Simulation summary

tetragonal AlTiN₂ (I4₁/amd), fluorine interstitial migration, kick-out configuration with F in place of N at the energy minimum, transport along the fastest axis [001], 1 bar F₂ atmosphere, hypothetical dilute solution with no compound forming
functional: r2SCAN+rVV10 + harmonic transition-state theory on rescaled r2SCAN geometries and vibrations
remark: not checked against measurements; reaching this path from the most stable site may cost more
log10 of the permeability in atoms/(m s) (100 °C): -20.1
log10 of the permeability in atoms/(m s) (400 °C): -3.2
log10 of the permeability in atoms/(m s) (800 °C): 4.7

tetragonal Al₂Cu (I4/mcm), boron interstitial migration, along [001], the fastest diffusion direction, p(B₂H₆) = p(H₂) = 1 bar, assuming a dilute solution and no compound formation
functional: r2SCAN+rVV10 + harmonic transition-state theory on rescaled r2SCAN geometries and vibrations
remark: not checked against measurements
log10 of the permeability in atoms/(m s) (100 °C): 10.6

cubic Ta (Im-3m), fluorine interstitial migration, p(HF) = p(H₂) = 1 bar, assuming a dilute solution and no compound formation
functional: PBEsol + harmonic transition-state theory on rescaled r2SCAN geometries and vibrations
remark: not checked against measurements
log10 of the permeability in atoms/(m s) (100 °C): -8.2
log10 of the permeability in atoms/(m s) (400 °C): 3.3
log10 of the permeability in atoms/(m s) (800 °C): 8.8

PtAl2 (Fm-3m), O migration by the interstitial mechanism, under 1 bar each of H2O and H2, as if the solution stayed dilute and no compound formed
functional: r2SCAN+rVV10 + harmonic transition-state theory on rescaled r2SCAN geometries and vibrations
remark: not checked against measurements; a lower, broken-up form of the interstitial isn't counted
log10 of the permeability in atoms/(m s) (100 °C): 10.2
log10 of the permeability in atoms/(m s) (400 °C): 14.8
log10 of the permeability in atoms/(m s) (800 °C): 17.1

CoAl (Pm-3m), O migration by the interstitial mechanism, under 1 bar of O2, as if the solution stayed dilute and no compound formed
functional: r2SCAN+rVV10 + harmonic transition-state theory on rescaled r2SCAN geometries and vibrations
remark: not checked against measurements; run without spin, though r2SCAN would give the crystal moments; the barrier differs much at the rougher settings that chose the path
log10 of the permeability in atoms/(m s) (100 °C): 10.4
log10 of the permeability in atoms/(m s) (400 °C): 13.6
log10 of the permeability in atoms/(m s) (800 °C): 15.2

cubic Rh (Fm-3m), phosphorus interstitial migration, at 1 bar P2, assuming a dilute solution and no compound formation
functional: RPBE + harmonic transition-state theory on rescaled r2SCAN geometries and vibrations
remark: not checked against measurements; the small cell strains the saddle, raising its energy
log10 of the permeability in atoms/(m s) (100 °C): -8.0
log10 of the permeability in atoms/(m s) (400 °C): 3.4
log10 of the permeability in atoms/(m s) (800 °C): 8.7

cubic Cu (Fm-3m), boron interstitial migration, p(B₂H₆) = p(H₂) = 1 bar, assuming a dilute solution and no compound formation
functional: r2SCAN + harmonic transition-state theory
remark: this method missed its lab check on diffusivities
log10 of the permeability in atoms/(m s) (100 °C): -6.3
log10 of the permeability in atoms/(m s) (400 °C): 9.2
log10 of the permeability in atoms/(m s) (800 °C): 16.5

tetragonal AlTi (P4/mmm), hydrogen interstitial migration, tunnelling ignored, direction of most rapid transport, along the (001) planes, exposed to 1 bar of H₂ gas, dilute limit assumed, formation of compounds disregarded
functional: PBEsol + harmonic transition-state theory on rescaled r2SCAN geometries and vibrations
remark: not checked against measurements; run without spin, though r2SCAN would give the crystal moments; beyond the dilute limit, so only a formal value
log10 of the permeability in atoms/(m s) (100 °C): 14.7
log10 of the permeability in atoms/(m s) (400 °C): 16.7